Computed values

ZrNbMn (Imma), +1.6% axial strain in the [001] direction / SCAN / net spin moment 0.31 μB per atom
CdNiO2 (R-3m) / LDA (VWN)+U (remark: doubtful) / hole conductivity effective mass (directional harmonic mean) 1.015 m0
NbMo3N4 (P-6m2), +1% biaxial strain parallel to (10-10) / DFT (r2SCAN) / calculated bandgap 0.00 eV
C54-TiSi2, (001) biaxial strain, ε∥ = +3%, ε⊥ = 0 / PET-OMat-S (machine-learned potential) / strain energy Es 22.14 meV/atom / mean in-plane stress σ∥ (positive = tensile) 7.841 GPa
α-MgH2, at 8 GPa / vdW-DF-C09 / hole conductivity effective mass (directional harmonic mean) 0.910 m0
CdMn3Te4 (P-3m1) / DFT-PBE (remark: not the ground state) / average volume per atom 24.5 Å³/atom
RbC8 (P6/mmm), -1% biaxial strain parallel to (0001) / DFT-PBE (remark: doubtful) / strain energy Es 5.557 meV/atom
cubic Laves phase HfV2, +2% biaxial strain parallel to (001) / rSCAN / calculated bandgap 0.00 eV [experimental value: unstrained HfV2 (C15 Laves (MgCu2 type), Fd-3m): band gap 0 eV (a metal, no gap)]
Gd12Ni6In (Im-3) / PBE+U / largest single-site spin moment (m_max) 6.980 μB
Zn6MnO8 (Fm-3m) / SevenNet-l3i5 (machine-learned potential) / lowest zone-center optical phonon frequency (negative if imaginary) 44.02 cm⁻¹
KMnPtF5 (Imma) / PBE+U / average volume per atom 16.6 Å³/atom
Ba2Hf2N3H3 (P-4m2) / DFT-PBE / hole conductivity effective mass (directional harmonic mean) 0.673 m0